Calculated properties

## amorphous InGaZnO4, Zn atom (bonded to 5 O; 2.54 Å from the defect) at interstitial H (charge +1; as a hydroxyl; nearest metals Ga at 2.5 Å, Zn at 2.5 Å, Zn at 2.7 Å, Ga at 2.7 Å and Ga at 2.8 Å)
r2SCAN results
remark: not checked against measurements; a learned potential made the glass; includes a lasting rearrangement of the glass; without the cell's charged background, about 0.2 eV higher per unit of positive charge; with the core hole its sign may differ
initial-state Zn 1s core-level binding energy shift relative to the Zn average in the defect-free film: -0.32 eV
initial-state Zn 1s core-level binding energy shift relative to the same atom in the defect-free structure: 0.10 eV

## amorphous In-Zn oxide (In:Zn = 1:3), Zn atom (bonded to 4 O; 3.24 Å from the defect) at an O vacancy (charge 0; the missing O was bonded to 2 In and 2 Zn; nearest metals In at 1.4 Å, Zn at 2.1 Å, In at 2.7 Å, Zn at 3.2 Å and Zn at 3.3 Å)
r2SCAN results
remark: not checked against measurements; a learned potential made the glass; includes a lasting rearrangement of the glass; with the core hole its sign may differ
initial-state Zn 1s core-level binding energy shift relative to the Zn average in the defect-free film: -0.04 eV
initial-state Zn 1s core-level binding energy shift relative to the same atom in the defect-free structure: 0.09 eV

## amorphous phase of In-Ga-Zn-O with 1:1:2 cation stoichiometry, Zn atom (bonded to 5 O; 3.87 Å from the defect) at interstitial H (charge -1; as a hydroxyl; nearest metals Zn at 2.3 Å, Zn at 2.3 Å, Ga at 2.5 Å, Ga at 2.8 Å and In at 3.0 Å)
r2SCAN results
remark: not checked against measurements; a learned potential made the glass; metals trap two of the electrons, and in HSE06 such forms are almost never as stable as charge +1; without the cell's charged background, about 0.2 eV higher per unit of positive charge; with the core hole its sign may differ
initial-state Zn 1s core-level binding energy shift relative to the Zn average in the defect-free film: -0.27 eV
initial-state Zn 1s core-level binding energy shift relative to the same atom in the defect-free structure: -0.16 eV

## amorphous In-Ga-Zn oxide (In:Ga:Zn = 5:1:3), Zn atom (bonded to 4 O; 3.07 Å from the defect) at an O vacancy (charge 0; the missing O was bonded to 2 In and 2 Zn; nearest metals In at 1.4 Å, Zn at 1.8 Å, Zn at 2.6 Å, In at 2.6 Å and Zn at 3.1 Å)
r2SCAN results
remark: not checked against measurements; a learned potential made the glass; with the core hole its sign may differ
initial-state Zn 1s core-level binding energy shift relative to the Zn average in the defect-free film: -0.11 eV
initial-state Zn 1s core-level binding energy shift relative to the same atom in the defect-free structure: 0.10 eV